Within GGA-PBEsol, the point defect B_C (4-fold site) in a sheet of Pb3SiC2 (1 in 8) is found to have an average DOS within approximately ±0.4 eV of the Fermi level of 0.300 states/eV per atom. rutile VO2 (P42/mnm) was studied in GGA-PBE, where its average DOS within approximately ±0.4 eV of the Fermi level equals 0.494 states/eV per atom, its spin polarization near the Fermi level equals 88.56 % and its largest local magnetic moment (spin contribution) equals 1.181 Bohr magnetons. Within RPBE, the point defect Al_In in InAu2Bi (P-6m2) (1 in 8) (remark: doubtful) is found to have an average DOS within approximately ±0.4 eV of the Fermi level of 0.350 states/eV per atom. The neutral point defect Co_V in VCoSb (F-43m) (24-atom cell) was studied in GGA-PBEsol (remark: doubtful), where its average DOS within approximately ±0.4 eV of the Fermi level equals 0.998 states/eV per atom, its spin polarization near the Fermi level equals 62.99 %, its total spin magnetic moment of the cell equals 1.994 Bohr magnetons and its largest local magnetic moment (spin contribution) equals 1.355 Bohr magnetons.